compound  case  theory  remark  infrared intensity (per cell, field normal to the surface) [km/mol]
hydroxylated α-cristobalite SiO2(101) (single silanols, 4.9 OH/nm²)  band of the antisymmetric C-H stretch of CH3 bonded to Hf (2 modes per cell) at the reacting site after the step O-H* + HfCp2Me2 → O-Hf(C5H5)2Me* + CH4, 1.6 nm² cell  DFT-PBEsol  not checked against measurements; the product may have lower forms  7.0